Simulation summary

We ran LDA + Landauer transport on Co at the fcc Cu Σ13(510)[001] STGB (Cu-site substitution, solute areal density 1.02 nm⁻²) (remark: the same calculation in r2SCAN missed its lab check on pure metals' clean boundaries; the functionals differ widely on the added resistance; what a magnetic solute adds depends strongly on the functional; may not be converged) and found that its spin-up specific resistance is 0.235 fΩ m² and its spin-resolved specific resistance (spin down) is 0.596 fΩ m².
We ran HSE06 (relaxed in HSE06) + transition-state theory with r2SCAN prefactors on an O vacancy in amorphous In-Ga-Zn oxide (In:Ga:Zn = 1:3:2) (168-atom sample no. 8) (remark: a learned potential made the glass; not checked against measurements) and found that its log10 of the defect diffusivity in cm²/s, charge +2, 100 °C is -22.2, its log10 of the defect diffusivity in cm²/s, charge +2, 200 °C is -17.7, its log10 of the defect diffusivity in cm²/s, charge +2, 300 °C is -14.8 and its log10 of the defect diffusivity in cm²/s, charge +2, 400 °C is -12.9.
We ran PBEsol ΔSCF on r2SCAN+rVV10 geometries on an O atom (in CO2; bonded to C; accepting 2 H bonds from O) of reacted CO2 (turned into CHO3 (with OH from the slab, on Al)) on a-Al2O3 with OH coverage of 7.2 nm⁻² (adsorbed at a surface density of 0.90 × 10¹⁴ per cm²) (remark: not checked against measurements; one small patch, and a learned potential made the glass; the surface is metastable, as it has a lower form; other products may be lower) and found that its O 1s XPS chemical shift referenced to the O atom bonded to C in the free CO2 molecule is -4.09 eV.
When H_i point defect near the interface of a-Al2O3 on a-InGa3Zn2O8 (amorphous Al2O3 layer, 1.9 Å away from interface 1, bonded to 1 oxygen when the charge is +1 and to 1 gallium when it is -1) is calculated with HSE06 (remark: one site in one model; one charge is only metastable; the H stays a proton, with its electrons on the stack's own atoms; this method missed its lab check), the trap energy ET − EV for the +1/0 transition, with respect to the a-InGa3Zn2O8 valence band is 3.89 eV, the (+1/0) charge transition level below the CBM of amorphous InGa3Zn2O8 is -1.03 eV, the trap energy ET − EV for the +1/0 transition, with respect to the a-Al2O3 valence band is 3.59 eV and the (+1/0) charge transition level below the CBM of amorphous Al2O3 is 1.85 eV.
When wurtzite AlN with Ca on 18.8% of the cation sites and compensating vacancies on 6.25% of the N sites (unstressed, disorder represented by a single Al39Ca9N45 quasirandom cell) is calculated with r2SCAN+rVV10 (remark: this method missed its lab check), the electromechanical coupling coefficient k_t² is 5.5 %.
When tetragonal (P42/nmc) Hf0.5Zr0.5O2 with Be on 3.12% of the cation sites and compensating vacancies on 1.56% of the O sites (clamped to the polar phase's (111) plane at 0% biaxial strain, in its own lowest orientation, one quasi-random Zr16Hf15BeO63 cell) is calculated with PBEsol (remark: not checked against measurements; the tetragonal cell is distorted, and is tetragonal only on average), the tr(ε∞)/3 is 5.26.
When tetragonal ZrO2:Si (P42/nmc, Si at 9.38% of cations) (unstressed, disorder represented by a single Zr29Si3O64 quasirandom cell) is calculated with HSE06 on r2SCAN+rVV10 geometries (remark: the same calculation in r2SCAN+rVV10 missed its lab check), the energy relative to the antipolar Pbca phase is -120.2 meV per formula unit.
We ran r2SCAN ΔSCF on r2SCAN+rVV10 geometries on a Hf atom (bonded to 4 Cl, and to 2 O of the surface) of intact adsorbed HfCl4 on a-HfO2 with OH coverage of 6.7 nm⁻² (adsorbed at a surface density of 0.84 × 10¹⁴ per cm²) (remark: not checked against measurements; one small patch, and a learned potential made the glass; less sure for a transition metal in a compound) and found that its Hf 4f7/2 BE shift from Hf with 4 bonded Cl neighbors in HfCl4 vapor is -2.50 eV, its initial-state contribution to the hafnium 4f7/2 chemical shift from hafnium with 4 bonded chlorine neighbours in HfCl4 vapour is -1.44 eV and its Hf 4f7/2 core-level shift minus its initial-state part, relative to Hf bonded to 4 Cl in gas-phase HfCl4 is -1.06 eV.
When a single ruthenium adatom on W(110) whose surface layer is a quarter Co is calculated with RPBE (remark: the same calculation in r2SCAN+rVV10 missed its lab check on metal adatoms; the added element's arrangement is assumed), the energy of adsorption from the free atom (negative for stable adsorption) is -6.124 eV.
When the gas-phase dissociative electron attachment e⁻ + ZrF2(NMe2) → ZrF2 + NMe2⁻ is calculated with CCSD(T)//ωB97X-D3(BJ) (remark: not checked against measurements; a ground state's spin is unsure), the thermodynamic threshold energy at 0 K is 3.75 eV.
We ran PBE0-D3(BJ) on the gas-phase reaction Nb(OEt)5 + NH3 → Nb(NH2)(OEt)4 + EtOH (remark: not checked against measurements) and found that its ΔrH(298 K) is 47.0 kJ/mol and its ΔS_rxn at 298 K and 1 bar is 25 J/(mol K).
When the splitting of surface-bound SiOC(CH3)(CHC(CH3)(O)) into surface-bound acac and one Si adatom on the (0001) face of Co (acac: acetylacetonate) is calculated with optB88-vdW//rev-vdW-DF2 (remark: not checked against measurements), the ΔEr (each adsorbed species calculated separately) is 0.11 eV.
We ran optB86b-vdW on an AbC AbC-stacked parallel PtSe2-on-SnS2 heterobilayer (stacking notation starts at the bottom, capitals mark anions, common in-plane lattice imposed on the layers) (remark: not checked against measurements) and found that its valence band maximum with respect to the top-surface vacuum level is -5.745 eV and its E_CBM − E_vac (top side) is -5.400 eV.
When SiH2Br adsorbed on the Mo(110) surface is calculated with optB88-vdW//rev-vdW-DF2 (remark: the same calculation in rev-vdW-DF2 missed its lab check; some starts fell apart, so it may be short-lived), the reaction energy to form it from the gases SiH4, HBr and H2 is -2.88 eV.
When a shorted FeCAP made of (001)-oriented Pca21 Hf0.5Zr0.5O2 and (111)-oriented, titanium-terminated TiN electrodes (8 cation planes thick, ordered alloy, rock-salt TiN strained to fit the film, abrupt single-domain model, polarization counted from cubic fluorite, with 1 O removed for each outermost cation at its top interface, polarized toward the top interface) is calculated with LDA on r2SCAN+rVV10 geometries (remark: not checked against measurements; a band edge is near the Fermi level in r2SCAN+rVV10, so carriers may spill into the film; the reference film became distorted at an interface), the top-interface n-type SBH change from its stoichiometric value is -0.23 eV.
When one zinc atom incorporated on the nickel sublattice of NiAl at 2.1 Å below the Al/Ni-terminated (110) face is calculated with rev-vdW-DF2 (remark: this method missed its lab check on pure metals), the substitution energy of Zn for Ni relative to solid Zn and ferromagnetic bulk Ni is 1.27 eV and the impurity segregation energy, E(this site) − E(same site type 4.2 Å deep) is -0.26 eV.
When Mo(NH)Cl2* → MoCl2* + NH* on the Mo/N-terminated β-Mo2N(001) surface is calculated with r2SCAN+rVV10//rev-vdW-DF2 (remark: the same calculation in rev-vdW-DF2 missed its lab check), the Ea from the adsorbed reactant is 1.04 eV.
When O_i defect in amorphous In-Zn oxide, cation ratio In:Zn = 1:5 (at a site where it rests at charge 0 as a peroxide ion, with O bonded to In at 2.19 Å, Zn at 2.32 Å, and O bonded to Zn at 1.99 Å, Zn at 2.02 Å, In at 2.34 Å, Fermi level at the conduction band minimum, against ½O2) is calculated with r2SCAN (remark: a learned potential made the glass; not checked against measurements, and a related check on crystals missed; one site in one model), the energy of formation for charge state -2 is -1.10 eV.
When the gas-phase dissociation TaCl2(NMe2) → TaCl2 + NMe2 is calculated with PBE0-D3(BJ)//ωB97X-D3(BJ) (remark: not checked against measurements; a ground state's spin is unsure), the bond dissociation energy at 0 K is 3.88 eV.
When aqueous-phase Si–H bond scission by NH3 in the native silicon oxide model cluster Si(OSiH3)3-H (3 extra explicit H2O, [etchant] = 1 M, associative pathway) is calculated with r2SCAN-D4/SMD//B3LYP-D4 (remark: this method missed its lab check; the change with temperature is unreliable), the log10 of the Eyring rate constant per bond (s⁻¹) at 80 °C and 1 M etchant is -5.5.
When the reaction NiCp(NO)* → Ni(cyclo[CCHCHCHCH])(NO)* + H* on Ni-terminated δ-Ni2Si(100) (axes b < a < c) is calculated with harmonic transition-state theory on rev-vdW-DF2 (remark: this method missed its lab check on barriers), the lg(k_fwd/s⁻¹) at 200 °C is 4.0, the lg(k_fwd/s⁻¹) at 300 °C is 5.7, the lg(k_fwd/s⁻¹) at 400 °C is 6.9, the log10 of the reverse rate coefficient in s⁻¹ per surface site at 300 °C, for unit coverages of the reacting species is 10.9 and the reactive sticking coefficient at 300 °C (log10) is 0.0.
We ran r2SCAN with semicore states on a Zn atom (bonded to 4 O at 1.92 to 2.06 Å) in amorphous multicomponent oxide with In, Ga and Zn cations in a mole ratio of 2:1:1 (defect-free, melt-quenched sample 2) (remark: such values missed their lab check; a learned potential made the glass) and found that its ⁶⁷Zn quadrupolar coupling constant C_Q is -14.8 MHz.
When Mo_Ga in GaN (M_tot = 1 μ_B at q = +2, M_tot = 2 μ_B at q = +1) is calculated with r2SCAN (remark: this method missed its lab check), the (1+/2+) defect level above the top of the valence band is 0.83 eV and the (1+/2+) defect level below the bottom of the conduction band is 1.54 eV.
When Mg_i in Si (q = +2, defect density 1×10²⁰ cm⁻³, without phonon-carrier scattering) is calculated with PBEsol (partly with r2SCAN force constants) + T-matrix and Boltzmann transport (remark: the same calculation in r2SCAN missed its lab check on dopants that give free carriers), the phonon thermal conductivity kph at 300 K for a Casimir length of 20 nm is 11.9 W m⁻¹ K⁻¹, the phonon thermal conductivity kph at 300 K for a Casimir length of 100 nm is 24.3 W m⁻¹ K⁻¹ and the phonon thermal conductivity kph at 300 K for a Casimir length of 1000 nm is 47.1 W m⁻¹ K⁻¹.